tetragonal O<sub>4</sub>SiTi (space group I4<sub>1</sub>md, No. 109) ((100) in-plane biaxial strain of -0.75%) was studied in GGA-PBE, where its direction-averaged hole mass m<sub>h</sub> (harmonic mean) equals 1.662 mₑ, its strain-induced change in total energy equals 2.106 meV per atom and its average of the two in-plane principal stresses (tension taken as positive) equals -4.721 GPa.
trigonal Mn<sub>6</sub>SSe<sub>4</sub>Te (space group P3m1, No. 156) was studied in AM05 (remark: doubtful: it includes the strain energy of another functional's geometry), where its heat of formation equals -0.10 eV/atom.